First-principles data

| compound | symmetry | case | theory | remark | result |
|---|---|---|---|---|---|
| cubic Hg₂AuBi | F4̄3m, no. 216 | - | revPBE | doubtful: the k-mesh, or the interpolation on it, may be too coarse | density of states within about 0.2 eV of the Fermi level 0.519 states/eV per atom; mean Fermi velocity 7.846 10⁵ m/s |
| orthorhombic LiCuB₂C₂ | Imm2, no. 44 | ε_[001] = +1.6%, uniaxial | PBEsol | - | lattice constant a 2.757 Å; lattice constant c 4.809 Å; density 3.955 g/cm³; mean distance to the nearest neighbour 1.757 Å; shortest distance from B to its first shell of neighbours 1.588 Å; longest distance from B to its first shell of neighbours 1.623 Å |